Calculated properties

| Crystal | Space group | System | Functional | Remark | Energy difference ΔE with respect to the R-3m ordered configuration [meV atom⁻¹] |
|---|---|---|---|---|---|
| Sb2AsTe | C2/m | P2/m ordering, 50% unlike pairs | PET-MAD-S 1.6 (machine-learned potential) | doubtful: a label or description may not fit the structure that was computed | -0.301 |
| Pb2SnCdTe4 | R3m | R3m ordering, 30% unlike pairs | N12-SX | doubtful: it includes the strain energy of another functional's geometry | -1.215 |